Task: estimate the r2SCAN result for orthorhombic ScNiGa2 in Cmcm, No. 63.
Answer: bulk elastic modulus 119 GPa